Simulation summary

calcium lanthanum niobium oxide (CaLa2NbO6) (R-3) by DFT (r2SCAN) -> energy of formation -3.4 eV/atom
Ba3Al11 (Immm) by DFT (r2SCAN) -> energy of formation -0.2 eV/atom
Th7Pt3 (P63mc) by DFT (r2SCAN) -> energy of formation -0.8 eV/atom
Ce4O4I3Cl (P4mm) by r²SCAN+rVV10 -> energy of formation -3.1 eV/atom
Ca2YRh9 (R-3m) by DFT (r2SCAN) -> energy of formation -0.4 eV/atom
yttrium gallium silicide (Y5Ga2Si2) (Cmce) by DFT (r2SCAN) -> energy of formation -0.7 eV/atom
C10H7Cu3I2N2S (C2/m) by r²SCAN+rVV10 -> energy of formation 0.0 eV/atom
Ni5Rh2Cu (I4/mmm) by DFT (r2SCAN) -> energy of formation 0.0 eV/atom
lithium strontium copper fluoride (Li4SrCu3F12) (Im-3) by r²SCAN+U -> energy of formation -2.8 eV/atom
Ti-Ta-Mo compound TiTa3Mo (Cm) by DFT (r2SCAN) -> energy of formation 0.0 eV/atom
C8H16Ba2O14 (P-1) by r²SCAN+rVV10 -> energy of formation -1.2 eV/atom
La3Te4O10Cl5 (P-1) by DFT (r2SCAN) -> energy of formation -2.1 eV/atom
Rh-Pt-Zn compound RhPt2Zn (P4/mmm) by DFT (r2SCAN) -> energy of formation -0.3 eV/atom
ordered Zr0.5Ti0.5Ga (Pmmm) by DFT (r2SCAN) -> energy of formation -0.5 eV/atom
Mg-Zr-Pd compound Mg2ZrPd (Cmcm) by DFT (r2SCAN) -> energy of formation -0.3 eV/atom
Ti-Al compound TiAl5 (Cmmm) by DFT (r2SCAN) -> energy of formation -0.2 eV/atom
thallium strontium cadmium fluoride (Tl3SrCd2F9) (P-3m1) by DFT (r2SCAN) -> energy of formation -2.6 eV/atom
NaCaTiTaO6 (Pc) by DFT (r2SCAN) -> energy of formation -3.2 eV/atom
RbNaMg2P2 (P4mm) by r²SCAN+rVV10 -> energy of formation -0.7 eV/atom
Mg6Ni5 (Immm) by DFT (r2SCAN) -> energy of formation -0.1 eV/atom
Na3NiIn2O6 (C2/m) by r²SCAN+U -> energy of formation -1.7 eV/atom
C16H18ClNO2 (P2_1) by r²SCAN+rVV10 -> energy of formation -0.2 eV/atom
C16H12N6Pd (P21/c) by r²SCAN+rVV10 -> energy of formation 0.1 eV/atom
KFe3F9 (Amm2) by r²SCAN+U -> energy of formation -2.7 eV/atom